We ran r2SCAN on a Ga atom (bonded to 4 O; to 5 O without the defect; 2.35 Å from the defect) at an O vacancy (charge 0; the missing O was bonded to 3 Ga; nearest metals Ga at 1.5 Å, Ga at 1.5 Å, Ga at 2.4 Å, Ga at 2.9 Å and Ga at 3.3 Å) in amorphous Ga-Zn oxide (Ga:Zn = 5:1) (remark: such values missed their lab check; a learned potential made the glass) and found that its gallium-71 quadrupolar coupling C_Q is 26.4 MHz and its electric field gradient asymmetry parameter is 0.72.

When a Ga atom (bonded to 4 O at 1.82 to 1.90 Å) (the highest in coupling of 4 such) in gallium zinc oxide (amorphous, 2 Ga per 1 Zn) (defect-free, quenched sample 7) is calculated with r2SCAN (remark: such values missed their lab check; a learned potential made the glass), the gallium-71 quadrupolar coupling C_Q is 17.0 MHz and the electric field gradient asymmetry parameter is 0.13.

We ran LAK on r²SCAN geometries on a Ga atom (bonded to 4 O; 3.27 Å from the defect) at interstitial H (charge +1; as a hydroxyl; nearest metals Ga at 2.3 Å, Ga at 2.6 Å, In at 2.7 Å, Ga at 2.8 Å and In at 3.0 Å) in amorphous mixed oxide of indium, gallium and zinc in the atomic proportions 1:2:1 (remark: such values missed their lab check; a learned potential made the glass) and found that its gallium-71 quadrupolar coupling C_Q is 24.0 MHz.

When a Ga atom (bonded to 6 O at 1.95 to 2.22 Å) in indium gallium oxide (amorphous, 1 In per 2 Ga) (defect-free, quenched sample 7) is calculated with HSE06 on r²SCAN geometries (remark: such values missed their lab check; a learned potential made the glass), the gallium-71 quadrupolar coupling C_Q is 11.8 MHz.

When a Ga atom (bonded to 4 O; 3.00 Å from the defect) at an O vacancy holding one H (charge -1; as H on metal; the missing O was bonded to 3 Ga; nearest metals Ga at 1.7 Å, Ga at 1.9 Å, Ga at 2.1 Å, Ga at 3.1 Å and Ga at 3.3 Å) in non-crystalline Ga2O3 is calculated with LAK on r²SCAN geometries (remark: such values missed their lab check; a learned potential made the glass; metals trap two of the electrons; includes a lasting rearrangement of the glass), the gallium-71 quadrupolar coupling C_Q is 20.6 MHz.

We ran HSE06 on r²SCAN geometries on a Ga atom (bonded to 4 O; to 6 O without the defect; 3.97 Å from the defect) at interstitial H (charge -1; as H on metal; nearest metals In at 1.9 Å, In at 2.1 Å, Ga at 2.8 Å, In at 3.0 Å and Ga at 3.0 Å) in amorphous In-Ga-Zn oxide (In:Ga:Zn = 1:4:1) (remark: such values missed their lab check; a learned potential made the glass; usually not the lowest form at this charge) and found that its gallium-71 quadrupolar coupling C_Q is 22.8 MHz.

We ran r2SCAN on a Ga atom (bonded to 5 O; 3.13 Å from the defect) at an O vacancy holding one H (charge +1; as H on metal; the missing O was bonded to 1 In, 1 Ga and 1 Zn; nearest metals Ga at 1.8 Å, Zn at 1.9 Å, In at 2.3 Å, Ga at 3.2 Å and Ga at 3.5 Å) in amorphous mixed oxide of indium, gallium and zinc in the atomic proportions 3:2:1 (remark: such values missed their lab check; a learned potential made the glass) and found that its gallium-71 quadrupolar coupling C_Q is -23.2 MHz and its electric field gradient asymmetry parameter is 0.73.

We ran r2SCAN on a Ga atom (bonded to 4 O at 1.82 to 1.91 Å) in indium gallium oxide (amorphous, 1 In per 5 Ga) (defect-free, quenched sample 4) (remark: such values missed their lab check; a learned potential made the glass; the sign means little, as η is near 1) and found that its gallium-71 quadrupolar coupling C_Q is 22.8 MHz and its electric field gradient asymmetry parameter is 0.92.

When a Ga atom (bonded to 4 O; 3.16 Å from the defect) at an O vacancy (charge 0; the missing O was bonded to 2 In, 1 Ga and 1 Zn; nearest metals In at 1.7 Å, In at 1.9 Å, Zn at 2.6 Å, Ga at 3.2 Å and Ga at 3.3 Å) in amorphous mixed oxide of indium, gallium and zinc in the atomic proportions 5:1:3 is calculated with LAK on r²SCAN geometries (remark: such values missed their lab check; a learned potential made the glass), the gallium-71 quadrupolar coupling C_Q is 14.9 MHz.

We ran r2SCAN on a Ga atom (bonded to 4 O; 2.82 Å from the defect) at interstitial H (charge -1; as a hydroxyl; nearest metals In at 2.5 Å, In at 2.6 Å, In at 2.7 Å, Ga at 2.8 Å and Ga at 3.1 Å) in indium gallium oxide (amorphous, 2 In per 1 Ga) (remark: such values missed their lab check; a learned potential made the glass; metals trap two of the electrons, and in HSE06 such forms are almost never as stable as charge +1; includes a lasting rearrangement of the glass; the sign means little, as η is near 1) and found that its gallium-71 quadrupolar coupling C_Q is 17.8 MHz and its electric field gradient asymmetry parameter is 0.98.

When a Ga atom (bonded to 4 O at 1.80 to 1.88 Å) in amorphous mixed oxide of indium, gallium and zinc in the atomic proportions 2:1:2 (defect-free, quenched sample 6) is calculated with r2SCAN (remark: such values missed their lab check; a learned potential made the glass), the gallium-71 quadrupolar coupling C_Q is -15.9 MHz and the electric field gradient asymmetry parameter is 0.50.

When a Ga atom (bonded to 4 O at 1.81 to 1.92 Å) (the 5th highest in coupling of 6 such) in amorphous Ga-Zn oxide (Ga:Zn = 1:1) (defect-free, quenched sample 3) is calculated with r2SCAN (remark: such values missed their lab check; a learned potential made the glass), the gallium-71 quadrupolar coupling C_Q is -16.4 MHz and the electric field gradient asymmetry parameter is 0.64.

We ran r2SCAN on a Ga atom (neighbours O at 1.82, 1.83, 1.84 and 1.98 Å; nearest metal Ga at 2.78 Å; 1.79 Å from the defect) at an O vacancy (charge +2; the missing O was bonded to 1 In and 2 Ga; nearest metals Ga at 1.8 Å, In at 2.4 Å, Ga at 2.7 Å, Ga at 3.2 Å and In at 3.6 Å) in amorphous In-Ga-Zn oxide (In:Ga:Zn = 1:1:2) (remark: such values missed their lab check; a learned potential made the glass) and found that its gallium-71 quadrupolar coupling C_Q is 27.5 MHz and its electric field gradient asymmetry parameter is 0.41.

We ran r2SCAN on a Ga atom (bonded to 5 O; 2.12 Å from the defect) at an O vacancy (charge 0; the missing O was bonded to 1 Ga and 3 Zn; nearest metals Zn at 1.7 Å, Zn at 1.7 Å, Zn at 1.9 Å, Ga at 2.1 Å and Ga at 3.3 Å) in amorphous mixed oxide of indium, gallium and zinc in the atomic proportions 1:3:6 (remark: such values missed their lab check; a learned potential made the glass) and found that its gallium-71 quadrupolar coupling C_Q is 17.6 MHz and its electric field gradient asymmetry parameter is 0.51.

We ran r2SCAN on a Ga atom (bonded to 4 O at 1.81 to 1.91 Å) in gallium zinc oxide (amorphous, 1 Ga per 5 Zn) (defect-free, quenched sample 3) (remark: such values missed their lab check; a learned potential made the glass) and found that its gallium-71 quadrupolar coupling C_Q is 22.2 MHz and its electric field gradient asymmetry parameter is 0.73.

We ran r2SCAN on a Ga atom (bonded to 5 O at 1.87 to 2.02 Å) in amorphous mixed oxide of indium, gallium and zinc in the atomic proportions 1:3:2 (defect-free, quenched sample 8) (remark: such values missed their lab check; a learned potential made the glass) and found that its gallium-71 quadrupolar coupling C_Q is 9.8 MHz and its electric field gradient asymmetry parameter is 0.73.

We ran LAK on r²SCAN geometries on a Ga atom (bonded to 4 O; 3.51 Å from the defect) at an O vacancy holding two H (charge 0; as two H on metals; the missing O was bonded to 2 In and 1 Ga; nearest metals Ga at 1.8 Å, In at 2.1 Å, In at 2.5 Å, Ga at 3.0 Å and Zn at 3.0 Å) in amorphous In-Ga-Zn oxide (In:Ga:Zn = 2:3:1) (remark: such values missed their lab check; a learned potential made the glass; the sign means little, as η is near 1) and found that its gallium-71 quadrupolar coupling C_Q is 12.8 MHz.

When a Ga atom (bonded to 4 O; to 5 O without the defect; 2.28 Å from the defect) at an O vacancy (charge +2; the missing O was bonded to 1 In, 2 Ga and 1 Zn; nearest metals Zn at 2.2 Å, Ga at 2.3 Å, Ga at 2.4 Å, In at 2.5 Å and Zn at 3.4 Å) in amorphous mixed oxide of indium, gallium and zinc in the atomic proportions 3:1:2 is calculated with r2SCAN (remark: such values missed their lab check; a learned potential made the glass), the gallium-71 quadrupolar coupling C_Q is 14.1 MHz and the electric field gradient asymmetry parameter is 0.84.